TiTaTe4 (space group P2/m)
functional: r2SCAN+rVV10
exfoliation energy: 21.2 meV/Å²
exfoliation energy: 85 meV/atom
exfoliation energy from a better stacking: 23.0 meV/Å²
layer states at Fermi level: 0.51 per eV per atom
layer work function: 4.64 eV

triclinic GeVTe$_3$ (space group P$\bar{1}$)
functional: r2SCAN+rVV10
exfoliation energy: 20.0 meV/Å²
exfoliation energy: 83 meV/atom
layer ionisation energy: 5.25 eV

rhombohedral Sn$_3$S$_4$ (space group R$\bar{3}$m)
functional: r2SCAN+rVV10
exfoliation energy: 19.7 meV/Å²
exfoliation energy: 37 meV/atom
layer states at Fermi level: 0.35 per eV per atom
layer work function: 5.47 eV
layer thickness between outermost nuclei: 9.60 Å

rhombohedral Eu$_2$TeI$_2$ (space group R$\bar{3}$m)
functional: r2SCAN+rVV10
exfoliation energy: 11.4 meV/Å²
exfoliation energy: 42 meV/atom
layer ionisation energy: 4.25 eV

PbS2O3 (space group Pbca)
functional: r2SCAN+rVV10
exfoliation energy: 34.2 meV/Å²
exfoliation energy: 70 meV/atom
layer ionisation energy: 6.62 eV

PtRhTe4 (space group P2/m)
functional: r2SCAN+rVV10
exfoliation energy: 41.6 meV/Å²
exfoliation energy: 192 meV/atom
layer states at Fermi level: 0.39 per eV per atom
layer work function: 5.14 eV
layer thickness between outermost nuclei: 2.96 Å

monoclinic NiCaSr (space group P2$_1$/m)
functional: r2SCAN+rVV10
exfoliation energy: 52.9 meV/Å²
exfoliation energy: 213 meV/atom
layer states at Fermi level: 0.53 per eV per atom
layer work function: 2.74 eV
layer net moment: 0.14 μB per formula unit

orthorhombic BiCu (space group Pmma)
functional: r2SCAN+rVV10
exfoliation energy: 29.8 meV/Å²
exfoliation energy: 80 meV/atom
layer states at Fermi level: 0.28 per eV per atom
layer work function: 3.91 eV
layer thickness between outermost nuclei: 4.94 Å

monoclinic AlSbSe$_4$ (space group C2/m)
functional: r2SCAN+rVV10
exfoliation energy: 16.6 meV/Å²
exfoliation energy: 66 meV/atom
exfoliation energy from a better stacking: 18.4 meV/Å²
layer states at Fermi level: 0.24 per eV per atom
layer band overlap: 0.21 eV

monoclinic AlNaGeSe$_3$ (space group P2$_1$/m)
functional: r2SCAN+rVV10
exfoliation energy: 29.8 meV/Å²
exfoliation energy: 64 meV/atom
layer ionisation energy: 5.31 eV
layer electron affinity: 3.27 eV

trigonal Ce$_3$IBr$_7$ (space group P3m1)
functional: r2SCAN+rVV10
exfoliation energy: 8.7 meV/Å²
exfoliation energy: 54 meV/atom
layer work function: 3.90 eV
layer net moment: 4 μB per formula unit

trigonal Bi$_2$Pb$_2$Se$_2$S$_3$ (space group P$\bar{3}$m1)
functional: r2SCAN+rVV10
exfoliation energy: 18.4 meV/Å²
exfoliation energy: 30 meV/atom
layer ionisation energy: 6.02 eV

rhombohedral Pt$_3$CoSe$_8$ (space group R$\bar{3}$m)
functional: r2SCAN+rVV10
exfoliation energy: 27.7 meV/Å²
exfoliation energy: 107 meV/atom
exfoliation energy from a better stacking: 36.0 meV/Å²
layer states at Fermi level: 0.62 per eV per atom
layer work function: 5.80 eV

orthorhombic SnZrSe$_3$S (space group Pmn2$_1$)
functional: r2SCAN+rVV10
exfoliation energy: 16.4 meV/Å²
exfoliation energy: 68 meV/atom
exfoliation energy from a better stacking: 17.1 meV/Å²
layer states at Fermi level: 0.09 per eV per atom
layer band overlap: 0.06 eV

triclinic C$_{13}$H$_{12}$Br$_2$N$_4$OPb (space group P$\bar{1}$)
functional: r2SCAN+rVV10
exfoliation energy: 19.5 meV/Å²
exfoliation energy: 27 meV/atom
exfoliation energy without relaxing the layer: 24.7 meV/Å²

monoclinic PdTeO$_3$ (space group C2/m)
functional: r2SCAN+rVV10
exfoliation energy: 30.9 meV/Å²
exfoliation energy: 72 meV/atom
layer ionisation energy: 3.73 eV
layer electron affinity: 3.64 eV

NaTlSn2F6 (space group R3)
functional: r2SCAN+rVV10
exfoliation energy: 12.8 meV/Å²
exfoliation energy: 42 meV/atom
layer step in vacuum level: 0.58 eV
layer thickness between outermost nuclei: 3.80 Å
layer strain when freed: -0.6 %

tetragonal YOI (space group P4/nmm)
functional: r2SCAN+rVV10
exfoliation energy: 16.2 meV/Å²
exfoliation energy: 42 meV/atom
layer ionisation energy: 6.60 eV

trigonal Ag$_2$Te (space group P$\bar{3}$m1)
functional: r2SCAN+rVV10
exfoliation energy: 23.6 meV/Å²
exfoliation energy: 75 meV/atom
layer ionisation energy: 4.83 eV
layer electron affinity: 4.11 eV

Y4P2Se (space group R-3m)
functional: r2SCAN+rVV10
exfoliation energy: 122.1 meV/Å²
exfoliation energy: 237 meV/atom
layer states at Fermi level: 0.53 per eV per atom
layer work function: 3.46 eV
layer net moment: 2.41 μB per formula unit

Mg2P2Se6 (space group R-3)
functional: r2SCAN+rVV10
exfoliation energy: 15.2 meV/Å²
exfoliation energy: 54 meV/atom
layer ionisation energy: 6.26 eV
layer electron affinity: 3.80 eV
layer thickness between outermost nuclei: 3.43 Å

monoclinic PtMn$_2$Se$_6$ (space group C2/m)
functional: r2SCAN+rVV10
exfoliation energy: 19.5 meV/Å²
exfoliation energy: 73 meV/atom
exfoliation energy from a better stacking: 20.1 meV/Å²

rhombohedral MoTe$_2$ (space group R3m)
functional: r2SCAN+rVV10
exfoliation energy: 22.0 meV/Å²
exfoliation energy: 80 meV/atom
layer ionisation energy: 5.08 eV
layer electron affinity: 3.90 eV

NbS2 (space group R-3m)
functional: r2SCAN+rVV10
exfoliation energy: 21.7 meV/Å²
exfoliation energy: 71 meV/atom
exfoliation energy from a better stacking: 24.0 meV/Å²
layer states at Fermi level: 0.64 per eV per atom
layer work function: 5.45 eV

monoclinic PtGeTe$_4$ (space group C2/m)
functional: r2SCAN+rVV10
exfoliation energy: 24.6 meV/Å²
exfoliation energy: 115 meV/atom
exfoliation energy without relaxing the layer: 29.5 meV/Å²
exfoliation energy from a better stacking: 26.6 meV/Å²
layer work function: 4.89 eV

rhombohedral Hf$_2$CBi$_2$ (space group R$\bar{3}$m)
functional: r2SCAN+rVV10
exfoliation energy: 25.6 meV/Å²
exfoliation energy: 50 meV/atom
exfoliation energy from a better stacking: 27.0 meV/Å²
layer states at Fermi level: 0.31 per eV per atom
layer work function: 4.07 eV

monoclinic ZrHfS$_6$ (space group Pm)
functional: r2SCAN+rVV10
exfoliation energy: 20.7 meV/Å²
exfoliation energy: 48 meV/atom
layer step in vacuum level: 0.09 eV

monoclinic VZnCl$_4$ (space group P2/m)
functional: r2SCAN+U+rVV10
exfoliation energy: 13.3 meV/Å²
exfoliation energy: 49 meV/atom
layer ionisation energy: 6.17 eV
layer electron affinity: 2.95 eV

triclinic C$_{12}$H$_{10}$CoN$_8$ (space group P$\bar{1}$)
functional: r2SCAN+rVV10
exfoliation energy: 12.1 meV/Å²
exfoliation energy: 13 meV/atom
layer ionisation energy: 4.06 eV
layer electron affinity: 2.74 eV

monoclinic PtBr$_2$ (space group P2$_1$/c)
functional: r2SCAN+rVV10
exfoliation energy: 22.2 meV/Å²
exfoliation energy: 101 meV/atom
layer ionisation energy: 6.19 eV

monoclinic UO$_5$Se (space group P2$_1$/m)
functional: r2SCAN+rVV10
exfoliation energy: 27.0 meV/Å²
exfoliation energy: 76 meV/atom
layer ionisation energy: 7.56 eV

triclinic MgSb$_2$F$_{12}$ (space group P$\bar{1}$)
functional: r2SCAN+rVV10
exfoliation energy: 17.9 meV/Å²
exfoliation energy: 28 meV/atom
layer ionisation energy: 11.23 eV